First-principles data

compound & method & shortest adsorbate-to-substrate Sc–Al bond distance [Å] & shortest adsorbate-to-substrate C–Sc bond distance [Å] & shortest adsorbate-to-substrate H–Al bond distance [Å] & shortest adsorbate-to-substrate H–Sc bond distance [Å] & max. Sc-C bond length (adsorbate) [Å] & C–C bond length in the adsorbate [Å] \\
\hline
ScHCp2 adsorbed on Al/Sc-terminated Al3Sc(111) & rev-vdW-DF2 & 2.81 & 2.52 & 1.86 & 2.14 & 2.73 & 1.42 \\